Computed values

AuLa$_{2}$Pt$_{2}$ (#127), H$_{i}^{0}$, 30-atom simulation cell by v2-sregTM -> D(E) averaged from about 0.4 eV below to about 0.4 eV above E$_{F}$ 0.517 states/eV per atom
RuTe$_{2}$Zr$_{6}$ (#157), Te$_{i}^{0}$, 27-atom simulation cell by r2SCAN+SOC -> D(E) averaged from about 0.4 eV below to about 0.4 eV above E$_{F}$ 0.669 states/eV per atom
Co$_{3}$Ga (#225), Ir$_{Co}$ (next to 8 Co), sublattice concentration 1/24 by GAM -> D(E) averaged from about 0.4 eV below to about 0.4 eV above E$_{F}$ 1.161 states/eV per atom, spin polarization near the Fermi level -70.49 %, maximum local spin moment 1.932 μ_B
AuIn$_{4}$La$_{12}$Pd (#189) by HISS -> D(E) averaged from about 0.4 eV below to about 0.4 eV above E$_{F}$ 1.005 states/eV per atom, Hill shear modulus 16.38 GPa, Young's modulus (Voigt–Reuss–Hill average) 42.87 GPa, stiffness matrix element C11 58.06 GPa, stiffness matrix element C12 23.08 GPa, stiffness matrix element C13 31.57 GPa
Au$_{3}$Cu$_{2}$ (#166) by r2SCAN+SOC -> D(E) averaged from about 0.4 eV below to about 0.4 eV above E$_{F}$ 0.302 states/eV per atom
Ag$_{5}$AlPd (#1) by PBEsol -> D(E) averaged from about 0.4 eV below to about 0.4 eV above E$_{F}$ 0.311 states/eV per atom, ΔH$_{mix}$ relative to Ag$_{6}$Al (R$\bar{3}$) and Pd$_{6}$Al (R$\bar{3}$) -25.35 meV/atom
Mg2Sc2Pd (I4/mmm), neutral Pd-on-Sc antisite, 25-atom cell by PBEsol (remark: doubtful: the average over energy may be far from the value at the Fermi level itself, and can even change the other way) -> D(E) averaged from about 0.4 eV below to about 0.4 eV above E$_{F}$ 0.682 states/eV per atom
La2Ni4AgP3 (P-4m2) by HSE06 -> D(E) averaged from about 0.4 eV below to about 0.4 eV above E$_{F}$ 0.346 states/eV per atom
Al$_{3}$CoMg$_{2}$ (#194) by r2SCAN+rVV10 -> D(E) averaged from about 0.4 eV below to about 0.4 eV above E$_{F}$ 0.484 states/eV per atom
A15 Ti3Ir (Pm-3n), Mg substituting for Ir, 12.5% Mg by SCAN+rVV10 -> D(E) averaged from about 0.4 eV below to about 0.4 eV above E$_{F}$ 1.279 states/eV per atom
Al$_{6}$BaPt (#123), Pt$_{i}^{0}$, 32-atom simulation cell by LDA -> D(E) averaged from about 0.4 eV below to about 0.4 eV above E$_{F}$ 0.304 states/eV per atom
Al$_{3}$Ba$_{2}$In$_{5}$ (#21), Ga$_{Al}$ (5-fold site), sublattice concentration 1/9 by optB88-vdW -> D(E) averaged from about 0.4 eV below to about 0.4 eV above E$_{F}$ 0.299 states/eV per atom
Co$_{8}$RhTa$_{3}$ (#10) by HISS -> D(E) averaged from about 0.4 eV below to about 0.4 eV above E$_{F}$ 0.340 states/eV per atom
Cu, substitutional vanadium dopant, dopant: V, 6.25% by LDA -> D(E) averaged from about 0.4 eV below to about 0.4 eV above E$_{F}$ 0.529 states/eV per atom, spin polarization near the Fermi level 18.22 %, net spin magnetic moment per cell 2.264 μ_B, maximum local spin moment 1.483 μ_B
IrNb$_{3}$ (#223), Lu$_{Nb}$, sublattice concentration 1/24 by PBEsol -> D(E) averaged from about 0.4 eV below to about 0.4 eV above E$_{F}$ 0.737 states/eV per atom
VNiPtSi3 (I212121) by optPBE-vdW -> D(E) averaged from about 0.4 eV below to about 0.4 eV above E$_{F}$ 0.670 states/eV per atom, spin polarization near the Fermi level 24.84 %, maximum local spin moment 0.499 μ_B